Calculated properties

Formula; Symmetry; System; Theory; Remark; ⁹¹Zr dipolar hyperfine term T (A∥ = a_iso + 2T) [MHz]
monoclinic ZrO2; P21/c; Ti on Zr's site next to interstitial F, charge -2, spin 1/2, about C1 symmetry, nucleus: Zr with 7 O at 2.08 to 2.25 Å, 3.39 Å from the atom with the most spin; r2SCAN on HSE06 geometries; "hardly checked against measurements for such a metal; the isotropic part lacks core polarization; in a test radical the isotropic part was over 25% off the all-electron value"; 0.35
HfZrO4; Pc; Y on Zr's site, polar orthorhombic phase, Hf and Zr in alternate (001) planes, charge 0, spin 1/2, about C1 symmetry, nucleus: Zr with 7 O at 1.98 to 2.27 Å, 3.12 Å from the atom with the most spin; HSE06 hybrid DFT; "a lower, rearranged state exists; the isotropic part lacks core polarization"; -0.27